{"formula": "splitting of surface-bound PH2 into surface-bound PH and one hydrogen adatom on the molybdenum/silicon-terminated (110) face of tetragonal MoSi2", "xc": "rev-vdW-DF2", "remark": "not checked against measurements", "reaction energy (each species adsorbed separately) [eV]": -0.28}
{"formula": "AlN(10-10) with 1 ML NH2 atop surface Al and 1 ML H atop surface N (one per site)", "case": "band of the Al-N stretch of NH2 bonded to Al (one mode per cell), 0.9 nm² surface cell", "xc": "GGA-PBEsol", "remark": "not checked against measurements", "infrared intensity (per cell, field normal to the surface) [km/mol]": 49}